Simulation summary

SiO2 on (001) silicon, Si dangling bond (backed by three Si, a centre of the Pb family) near the interface, 0.9 Å into the Si from interface 1, total charge 0, reaction: Si-F + H2O → Si-OH + HF by r2SCAN+rVV10 (remark: one path at one site in one model; the reactants have a lower arrangement; not checked against measurements) → forward activation energy 0.89 eV
a Si dangling bond (backed by two Si and one O) near the interface of HfSiO4 on Si(001), 0.6 Å into the Si from interface 2, the lower (001) face of Si against HfSiO4, total charge 0, reaction: Si-Cl + H2O → Si-OH + HCl by HSE06 (remark: one path at one site in one model; the molecule starts bonded to another atom; more than one step, with one saddle converged; not checked against measurements) → forward activation energy 1.59 eV
V_O near the orthorhombic Hf0.5Zr0.5O2(100)/amorphous SiO2 interface, 3.0 Å into the orthorhombic Hf0.5Zr0.5O2 from interface 1, total charge +2, reaction: H in the O vacancy + H on a nearby anion → the vacancy + H2 by HISS (remark: one path at one site in one model; the reactants have a lower arrangement; not checked against measurements) → forward activation energy 0.63 eV, reaction energy 0.20 eV
an O vacancy near the interface of SiO2 on Si0.75Ge0.25(001) strained to Si, 0.9 Å into the Si0.75Ge0.25 from interface 1, total charge 0, reaction: Si-Si + HCl → Si-Cl + H-Si by HISS (remark: one path at one site in one model; more than one step, with one saddle converged; not checked against measurements) → forward activation energy 0.75 eV, activation energy for the reverse reaction, E_a,r 2.00 eV
a regular C-C bond near the interface of SiO2 on the polar faces of 4H-SiC (model 4), 1.1 Å into the 4H-SiC from interface 1, the Si face, (0001), of 4H-SiC against SiO2, total charge 0, reaction: C-C + H2O → C-OH + H-C by r2SCAN (remark: one path at one site in one model; not checked against measurements) → forward activation energy 3.17 eV, activation energy for the reverse reaction, E_a,r 1.95 eV, reaction energy 1.22 eV
regular Si-O bond in the interfacial region of orthorhombic HfO2(100) on amorphous SiO2, 0.6 Å into the amorphous SiO2 from interface 1, total charge 0, reaction: Si-O + H2 → Si-H + H-O by HISS (remark: one path at one site in one model; may include a change elsewhere in the stack; not checked against measurements) → forward activation energy 2.89 eV, activation energy for the reverse reaction, E_a,r 0.64 eV, reaction energy 2.24 eV
Si dangling bond back-bonded to three N atoms near the interface of Si3N4 on the polar faces of Al0.25Ga0.75N, 1.0 Å into the amorphous Si3N4 from interface 2, the N face, (000-1), of Al0.25Ga0.75N against Si3N4, total charge 0, reaction: Si-H + HCl → Si-Cl + H2 by HSE06 (remark: one path at one site in one model; not checked against measurements) → forward activation energy 0.65 eV, activation energy for the reverse reaction, E_a,r 0.77 eV, reaction energy -0.12 eV
•Ge≡Ge3 defect near the GeO2/Ge(111) interface, 0.9 Å into the Ge from interface 2, total charge 0, reaction: Ge• + H2 → Ge-H + H by HSE06 (remark: one path at one site in one model; the released atom ends up bonded, not free; not checked against measurements) → forward activation energy 1.42 eV, activation energy for the reverse reaction, E_a,r 0.79 eV, reaction energy 0.63 eV
a Ge dangling bond (backed by three Ge) near the interface of Al2O3 on Ge(001), 0.7 Å into the Ge from interface 1, the upper (001) face of Ge against Al2O3, total charge 0, reaction: Ge-H → bare Ge + H on a nearby anion by HSE06 (remark: one path at one site in one model; not checked against measurements) → forward activation energy 0.06 eV, activation energy for the reverse reaction, E_a,r 1.31 eV, reaction energy -1.25 eV
•Ge≡Ge3 defect near the SiO2/Ge(001) interface, 1.1 Å into the Ge from interface 2, total charge 0, reaction: Ge-H → bare Ge + H in a nearby bond by RPBE (remark: one path at one site in one model; not checked against measurements) → forward activation energy 1.57 eV
near-interface Ge dangling bond with two Si and one Ge back-bonds at SiO2 on strain-relaxed Si0.5Ge0.5(001), 0.5 Å into the Si0.5Ge0.5 from interface 2, total charge 0, reaction: Ge• + HF → Ge-F + H by RPBE (remark: one path at one site in one model; the released atom ends up bonded, not free; not checked against measurements) → forward activation energy 0.94 eV, activation energy for the reverse reaction, E_a,r 1.06 eV, reaction energy -0.13 eV
N DB with two Si back bonds near the Si4O5N2/(001) Si interface, 3.7 Å into the amorphous Si4O5N2 from interface 2, total charge +1, reaction: N-H → bare N + H on a nearby anion by HISS (remark: one path at one site in one model; a carrier stays in the bands, so the reacting atoms have another charge; not checked against measurements) → forward activation energy 3.16 eV
near-interfacial nitrogen vacancy in the Si3N4/Si(001) system, 0.5 Å into the Si from interface 2, total charge +1, reaction: among the atoms of the N vacancy + H2, a step that breaks Si-Si and H-H and forms Si-H, Si-H and Si-H by r2SCAN (remark: one path at one site in one model; a more direct path may be much lower; not checked against measurements) → forward activation energy 0.40 eV, activation energy for the reverse reaction, E_a,r 1.46 eV
Ge dangling bond, two Ge and one Si backbonds, near the SiO2/Si0.25Ge0.75(001) interface with relaxed Si0.25Ge0.75, 0.5 Å into the Si0.25Ge0.75 from interface 2, total charge 0, reaction: Ge• + H2O → Ge-OH + H by HSE06 (remark: one path at one site in one model; the released atom ends up bonded, not free; an end point may not be fully relaxed; more than one step, with one saddle converged; not checked against measurements) → forward activation energy 1.93 eV
Ga dangling bond back-bonded to three N atoms near the interface of SiO2 on the polar faces of Al0.25Ga0.75N, 0.6 Å into the Al0.25Ga0.75N from interface 1, the metal face, (0001), of Al0.25Ga0.75N against SiO2, total charge 0, reaction: among the atoms of Ga• + H2S, a step that breaks Ga-O and S-H and forms Al-S, Ga-O and O-H by r2SCAN+rVV10 (remark: one path at one site in one model; a more direct path may be much lower; not checked against measurements) → forward activation energy 1.07 eV, activation energy for the reverse reaction, E_a,r 1.23 eV
near-interface N dangling bond with two Si back bonds for Si3N4 on polar-oriented GaN, 3.3 Å into the amorphous Si3N4 from interface 1, the Ga face, (0001), of GaN against Si3N4, total charge 0, reaction: N• + H2 → N-H + H by r2SCAN (remark: one path at one site in one model; not checked against measurements) → forward activation energy 0.20 eV, activation energy for the reverse reaction, E_a,r 0.69 eV, reaction energy -0.49 eV
•N≡Ga3 center near the interface of Al2O3 on GaN(0001), 1.0 Å into the GaN from interface 2, the N face, (000-1), of GaN against Al2O3, total charge 0, reaction: N-H → bare N + H on a nearby anion by r2SCAN (remark: one path at one site in one model; not checked against measurements) → forward activation energy 1.60 eV, activation energy for the reverse reaction, E_a,r 0.08 eV, reaction energy 1.53 eV
•Si≡Si3 defect near the HfO2/Si(001) interface, 0.6 Å into the Si from interface 1, the upper (001) face of Si against HfO2, total charge 0, reaction: Si• + HCl → Si-Cl + H by LC-ωPBE (remark: one path at one site in one model; the bonds that change differ from those named; the released atom ends up bonded, not free; not checked against measurements) → forward activation energy 0.12 eV, activation energy for the reverse reaction, E_a,r 1.75 eV, reaction energy -1.63 eV
oxygen vacancy (V_O) close to the interface of ZnO(11-20) with amorphous Al2O3, 2.3 Å into the ZnO from interface 1, total charge +2, reaction: H in the O vacancy + H on a nearby anion → the vacancy + H2 by HSE06 (remark: one path at one site in one model; the H2 is bound to the site; a doubtful saddle; no saddle lies above both ends; not checked against measurements) → forward activation energy 1.22 eV
DB_As (back bonds to 2 Ga + 1 Al) near the Al2O3/GaAs interface on the As-terminated (001) face of GaAs, 1.0 Å into the GaAs from interface 2, the lower As-terminated (001) face of GaAs against Al2O3, total charge -1, reaction: As-H + H in a bond of the channel → bare As + H2 by HISS (remark: one path at one site in one model; a route with other bond changes is lower; the bonds that change differ from those named; not checked against measurements) → forward activation energy 1.26 eV, activation energy for the reverse reaction, E_a,r 1.27 eV
a regular Si-O bond near the interface of HfO2/SiO2 on Si0.75Ge0.25(001) strained to Si, 1.7 Å into the amorphous SiO2 from interface 1, the upper (001) face of Si0.75Ge0.25 against SiO2, total charge 0, reaction: among the atoms of Si-O + H2, a step that breaks Hf-H and H-H and forms O-H and Si-H by r2SCAN (remark: one path at one site in one model; a more direct path may be much lower; not checked against measurements) → forward activation energy 2.98 eV, activation energy for the reverse reaction, E_a,r 0.95 eV
O vacancy near the interface of a-HfO2 on ML WSe2, 6.3 Å into the amorphous HfO2 from interface 1, total charge 0, reaction: among the atoms of the O vacancy + H2, a step that breaks Hf-O, Hf-O, Hf-O and Hf-H and forms Hf-H and Hf-O by HISS (remark: one path at one site in one model; a more direct path may be much lower; the start differs between HSE06 and r2SCAN; not checked against measurements) → forward activation energy 0.26 eV
O vacancy near the interface of a-Al2O3 on ML MoS2, 1.5 Å into the amorphous Al2O3 from interface 1, total charge +2, reaction: H in the O vacancy + H on a nearby anion → the vacancy + H2 by HSE06+D3(BJ) (remark: one path at one site in one model; may include a change elsewhere in the stack; not checked against measurements) → forward activation energy 1.52 eV
O vacancy near the interface of Al2O3 on cation-terminated In0.5Ga0.5As(001), 5.8 Å into the amorphous Al2O3 from interface 1, the upper cation-terminated (001) face of In0.5Ga0.5As against Al2O3, total charge 0, reaction: the O vacancy + H2 → 2 H on its cations by r2SCAN+rVV10 (remark: one path at one site in one model; the H2 is bound to the site; not checked against measurements) → forward activation energy 0.04 eV, activation energy for the reverse reaction, E_a,r 1.98 eV, reaction energy -1.94 eV